First-principles data

initially clean β-Si3N4(10-10) with 4.5 H/nm² adsorbed (1.32 nm² supercell) was studied in r²SCAN+rVV10 (remark: a rebuilt layer, which a real surface needn't reach; from a provisional projection), where its mean H-Si ICOHP (added H bonded to 1 Si) equals -6.32 eV and its mean H-Si bond order ICOBI (added H bonded to 1 Si) equals 0.85. Within r²SCAN+rVV10, reconstructed hydroxylated hexagonal La2O3(0001) with OH groups after adsorption of 6.7 HF/nm² (1.20 nm² supercell) (remark: a rebuilt layer, which a real surface needn't reach) is found to have a shift of the vacuum level from the unmodified surface (against the potential deep in the slab) of 1.27 eV.